DFT results

compound & symmetry & functional & arithmetic mean of the Voigt and Reuss shear moduli [GPa] & E_VRH [GPa] & maximum zone-centre phonon frequency ω_max of the modelled cell [cm⁻¹] & Voigt-Reuss-Hill Poisson ratio ν_VRH & vL (polycrystal) [km s⁻¹] & transverse acoustic velocity vT in polycrystalline form [km s⁻¹] \\
\hline
Cu₂NiGeO₅ & C2/m, monoclinic & PET-OMat-S (machine-learned potential) & 40.58 & 108.0 & 758.1 & 0.331 & 5.585 & 2.807 \\